Simulation summary

HSE06 ΔSCF on r2SCAN+rVV10 geometries run on amorphous SiO2 bearing 4.1 OH groups per square nanometer, C atom (in a molecule with no bond to the surface; bonded to H, 2 C and Ru; one of 10 alike) of intact adsorbed RuCp2, adsorbed at an areal density of 0.69/nm² (remark: its lab check passed, but had no case like this; one small patch, and a learned potential made the glass; the surface is metastable, as it has a lower form) finished: core-level C 1s binding energy (from the vacuum level of the adsorbate-free surface, calibrated to one measured line) = 290.36 eV
PBEsol ΔSCF on r2SCAN+rVV10 geometries run on bare Ru(0001) slab, C atom (in C5H7CuO2; bonded to O and 2 C; one of 2 alike) of the adsorbed product of the step Cu(acac)2 → Cu(acac)* + acac*, adsorbed at an areal density of 0.99/nm² (remark: its lab check passed, but had no case like this; the product may have lower forms) finished: core-level C 1s binding energy (from the Fermi level, calibrated to one measured line) = 285.77 eV
r2SCAN ΔSCF on r2SCAN+rVV10 geometries run on bare Mo(110) slab, C atom (bonded to 2 H, C and Zn, and to Mo of the surface) of intact adsorbed ZnEt2, adsorbed at an areal density of 0.89/nm² (remark: its lab check passed, but had no case like this; at best metastable, as a reacted form is lower) finished: core-level C 1s binding energy (from the Fermi level, calibrated to one measured line) = 283.78 eV
r2SCAN ΔSCF on r2SCAN+rVV10 geometries run on clean (0001)-oriented α-Al2O3 surface, C atom (in C5HF6O2; bonded to 3 F and C; one of 2 alike) of reacted hexafluoroacetylacetone (enol) (split into C5HF6O2 (on Al) and H (on O)), adsorbed at an areal density of 0.73/nm² (remark: its lab check passed, but had no case like this; other products may be lower; less sure, as electrons probably drifted into a level that the hole pulls down) finished: core-level C 1s binding energy (from the vacuum level of the adsorbate-free surface, calibrated to one measured line) = 298.05 eV
HSE06 ΔSCF on r2SCAN+rVV10 geometries run on monoclinic HfO2(-111) hydroxylated to 2.3 bridged and 2.3 terminal OH groups/nm², C atom (bonded to 2 N, and to Hf of the surface) of intact adsorbed 1,3-dimethylimidazol-2-ylidene, adsorbed at an areal density of 0.76/nm² (remark: its lab check passed, but had no case like this) finished: core-level C 1s binding energy (from the vacuum level of the adsorbate-free surface, calibrated to one measured line) = 291.17 eV